| crystal | symmetry | case | method | remark | result |
|---|---|---|---|---|---|
| a-In-Zn-O (cation ratio In:Zn = 1:5) | - | O atom (bonded to 1 In and 3 Zn; 3.80 Å from the defect) at interstitial H (charge +1; as a hydroxyl; nearest metals Zn at 2.3 Å, Zn at 2.4 Å, Zn at 2.8 Å, Zn at 2.8 Å and Zn at 2.8 Å) | r2SCAN | such values missed their lab check; a learned potential made the glass | ¹⁷O C_Q -4.50 MHz; EFG tensor asymmetry 0.53 |
| SnF₄ (001) | - | reaction Sn(CH3COO)3* + F* → Sn vacancy + SnF(CH3COO)3(g) at a top Sn atom (originally bonded to 6 F), in-plane supercell area: 1.65 nm2 | rev-vdW-DF2//r²SCAN+rVV10 | not checked against measurements | E_des of the etch product 2.95 eV |
| B3 AlP | - | substitutional Li on the Al site (LiAl) | HSE06 | a charge may not be stable; a further charge may be stable | highest stable charge state 1 e |
| interstitial carbon in the subsurface region of TiN(100) | - | 1.4 × 10¹⁴ C atoms/cm², most stable position in the 2.15–4.3 Å depth range | rev-vdW-DF2 | this method missed its lab check on pure metals; a host atom moved far off its site | E_abs (C reference: CH₄(g) − 2 H₂(g), exothermic if < 0) 5.96 eV |
| gaseous WO2(NH2)Cl | - | - | ωB97X-D3(BJ) | - | net dipole moment 4.12 D |
| amorphous 3:1:1 indium-gallium-zinc oxide | - | Ga atom (bonded to 5 O; 3.81 Å from the defect) at an O vacancy with one H 4.0 Å away (charge -1; as H on metal; the missing O was bonded to 2 In and 2 Zn; the metals nearest to the vacant site are Ga at 1.6 Å, In at 1.6 Å, Zn at 2.1 Å, Ga at 3.2 Å and Zn at 3.4 Å) | LAK on r²SCAN geometries | such values missed their lab check; a learned potential made the glass; it may ionize in a larger cell; metals trap two of the electrons, and in HSE06 such forms are almost never as stable as charge +1 | ⁷¹Ga quadrupole coupling C_Q (eQV_zz/h) 13.4 MHz |
| rutile SnO₂ | - | Ta–Zn complex (TaSn–ZnSn), charge +1, spin 1, about C1 symmetry, nucleus: Sn with 6 O at 2.01 to 2.15 Å, 2.15 Å from the atom with the most spin, mean of 2 alike | r²SCAN on HSE06 geometries | - | net unpaired spin inside the atomic Voronoi polyhedron -0.007 electrons |
| Ge(111) with a full layer of H, one on each top Ge atom | - | etch step (*Ge)GeF3 + H(g) → *Ge• + GeHF3(g) (H• breaking the last Ge-Ge back bond), in-plane supercell area: 1.25 nm2 | HSE06-D3(BJ)//r²SCAN+rVV10 with a CCSD(T) cluster correction | this method missed its lab check on barriers; no saddle was found; semilocal DFT tends to lower or remove radicals' barriers | overall barrier including desorption (largest rise from any state to a later one) 0.26 eV |
| added Sn atom in a-SiBCN (8% H) | - | charge state +4, averaged over the lowest-energy site in each cell | r2SCAN | the glass is a bond-switching model; the guest binds to a flaw of the glass in some cells | Bader charge of Sn 1.28 e; net magnetic moment (spin) 0.0 Bohr magnetons |
| amorphous 2:3:1 indium-gallium-zinc oxide | - | O atom (bonded to 1 Ga and 2 Zn; 3.08 Å from the defect) at an O vacancy (charge +2; the missing O was bonded to 2 In and 1 Ga; nearest metals In at 1.7 Å, Ga at 2.1 Å, In at 2.5 Å, Ga at 2.8 Å and Zn at 3.0 Å) | r2SCAN | such values missed their lab check; a learned potential made the glass; includes a lasting rearrangement of the glass | ¹⁷O C_Q 6.69 MHz; EFG tensor asymmetry 0.67 |
| orthorhombic ZrSi₂ | Cmcm | B bound to the Si vacancy, the lowest of the inequivalent Si sites, B next to 2 Si, including the vacancy's formation, B taken from α-rhombohedral B, removed Si referred to the pure element | RPBE on rescaled r²SCAN geometries | not checked against measurements | solution energy without ZPE correction 0.39 eV |
| monoclinic HfO₂ | P2₁/c | Si–Ti complex (SiHf–TiHf), most stable configuration of each charge state | r2SCAN | its two charges lie on unlike sites or axes; not checked against measurements | acceptor ionization energy (0/-1) 3.26 eV; pressure derivative of the (0/-1) level position above the valence-band maximum 24 meV/GPa; ∂(E_CBM − ε(0/-1))/∂P -19 meV/GPa |
| hydroxylated anatase TiO₂ (001) facet with 4.7 singly coordinated OH groups per nm² | - | surface Ti atom (bonded to 6 O; 1.4 Å below the adsorbate-free surface's top heavy atom; one of 2 alike) beside intact adsorbed HfF4, 0.78 nm⁻² coverage | PBEsol ΔSCF on r²SCAN+rVV10 geometries | its lab check passed, but had no case like this; the real surface's full reconstruction is left out; its calibration, in a metal, may not carry over; less sure for a transition metal in a compound | Ti 2p3/2 core ionization energy (relative to the vacuum level of the surface with no adsorbate, calibrated using one experimental peak) 462.97 eV |
| a-In-Ga-O (cation ratio In:Ga = 1:2) | - | In atom (bonded to 6 O; 3.19 Å from the defect) at an O vacancy holding two H (charge +2; as one H on metal and a hydroxyl; the missing O was bonded to 1 In and 2 Ga; nearest metals Ga at 1.9 Å, In at 2.2 Å, Ga at 2.5 Å, Ga at 2.8 Å and Ga at 3.6 Å) | r2SCAN | such values missed their lab check, which had only other elements; a learned potential made the glass | ¹¹⁵In nuclear quadrupole coupling constant (C_Q) -254 MHz; EFG tensor asymmetry 0.53 |
| the reaction SiH3N(CH3)2* → SiH2N(CH3)2* + H* on Mo/Si-terminated tetragonal MoSi2(110) | - | - | r²SCAN+rVV10//rev-vdW-DF2 | not checked against measurements | energy change of the surface reaction, each species adsorbed on its own 0.03 eV |
| the aqueous equilibrium [Pd(C2H8N2)(H2O)2]²⁺ + C2H8N2 ⇌ [Pd(C2H8N2)2]²⁺ + 2 H2O | - | ligand, in any protonation state: ethylenediamine | r²SCAN-D4/SMD//B3LYP-D4 with no outer waters | the same calculation in ωB97M-V/SMD missed its lab check; the method's mean absolute error on like measurements is 10.1 log units | log K for binding at 25 °C 25.7 |
| bare Cu(110) surface | - | C atom (in C3H9Si; bonded to 3 H and Si; one of 3 alike) of the adsorbed product of the step SiMe3(NMe2) → SiMe3* + NMe2*, 0.93 nm⁻² coverage | RPBE ΔSCF on r²SCAN+rVV10 geometries | its lab check passed, but had no case like this; the product may have lower forms | EB(C 1s) (EF = 0, calibrated to one experimental line) 283.80 eV |
| 4H-SiC | P6₃mc | P–Ti complex (PSi–TiSi), 4H structure, charge state +1, defect point group C1 | r2SCAN | - | mean P–C distance (defect P to 4 C neighbours) 1.812 Å; net spin magnetic moment 0 Bohr magnetons |
| zinc-blende CdTe | - | Ag–vacancy complex (AgCd–VTe), charge +1, atom: Te with 1 Ag at 2.71 Å and 3 Cd at 2.80 to 2.82 Å, 2.7 Å from the defect | r²SCAN ΔSCF | such values missed their lab check, which had only other elements | Te 3d core-level shift relative to the perfect crystal 0.04 eV; initial-state term of ΔEB(Te 3d) (defective minus perfect crystal) 0.02 eV; final-state contribution to the Te 3d core-level shift relative to the perfect crystal 0.02 eV |
| aqueous [Zn(C₃H₄N₂)₂(OH)(H₂O)₂]⁺ ion | - | trigonal bipyramidal, singlet, ligand bound by 2 ring N, protonated at ring N ×2; ligand, in any protonation state: pyrazole | ωB97M-V/SMD//B3LYP-D4 with no outer waters | - | IAO partial charge of Zn 1.53 e; mean intrinsic atomic orbital charge per pyrazole ligand 0.09 e; intrinsic atomic orbital (IAO) charge of the hydroxo ligand -0.83 e; average net charge per water ligand from IAO population analysis 0.06 e; IAO charge on the most positive H 0.430 e |
| cubic RuSi | Pm3̄m | Ar bound to the Si vacancy, argon with 8 Ru and 6 Si in its coordination shell | r2SCAN | not checked against measurements; the small cell strains the interstitial, raising its energy | vacancy trapping energy of interstitial argon neglecting zero-point energy (positive when trapping is favorable) 6.28 eV; interstitial Ar–vacancy binding energy including zero-point energy (positive = attractive) 6.28 eV |
| monolayer SiTe (SnS type) | - | diagonal polar distortion, relaxed lattice parameters | r²SCAN+rVV10 | not checked against measurements; the gap closes away from the polar form, so it's sensitive to the k-mesh; the gap closes, so it's sensitive to the k-mesh | total energy with respect to the polar structure 35.89 meV per 4-atom cell |
| α-Al2O3 | R-3c | Ga on Al's site next to Zr on Al's site, charge -1, atom: O with 2 Al at 1.77 Å and 1 Zr at 2.05 Å, 2.1 Å from the defect | HSE06 ΔSCF on r²SCAN geometries | such values missed their lab check | O 1s core-level shift relative to the perfect crystal -1.66 eV |
| B on W's site in amorphous Ta40W35Si25 | - | mean over sites | RPBE on r²SCAN geometries | not checked against measurements; a learned potential made the glass; only 2 sites gave a value | site-substitution energy against elemental bulk B and W 0.38 eV |